First-principles data

Q: What does r2SCAN+rVV10 give for an unsupported (112) nanosheet comprising 8 cationic layers of t-ZrO₂ (P42/nmc) (Miller indices referred to a 3.6 × 3.6 × 5.2 Å cell, 5 H₂O adsorbed per 37 Å² surface cell on each side) (remark: not checked against measurements; it may have no barrier to the lower form; only metastable)?
A: The average bond length in cation layer 1 from the surface (averaged over both surfaces) is 2.148 Å, the average bond length in cation layer 2 from the surface (averaged over both surfaces) is 2.133 Å, the average bond length in cation layer 3 from the surface (averaged over both surfaces) is 2.138 Å and the average bond length in cation layer 4 from the surface (averaged over both surfaces) is 2.150 Å.

Task: estimate the r²SCAN result for a-In-Ga-Zn-O (In:Ga:Zn = 2:1:1) containing an H_i defect (charge state q = -1, H with one In neighbor at 1.84 Å, Zn neighbors at 1.86 and 1.87 Å and the closest O 2.33 Å away) (remark: a learned potential made the glass; this method's wavenumbers just missed their lab check).
Answer: highest hydrogen mode frequency, harmonic 1557 cm-1 and net Bader charge of H -0.46 e

Q: What does scalar-relativistic ωB97M-V give for a free pair of neutral titanium and lutetium atoms (head-on approach along the lowest potential curve found, at the stated c.m. energy) (remark: not checked against measurements)?
A: The closest-approach distance at 1000 eV is 0.611 Å and the closest-approach distance at 3000 eV is 0.4387 Å.

Q: What does RPBE//rev-vdW-DF2 give for the reaction COH* → OH* + C* on Co/Si-terminated CoSi2(110) (remark: the surface itself rearranges)?
A: The activation energy (Ea) relative to the adsorbed reactant state is 1.29 eV.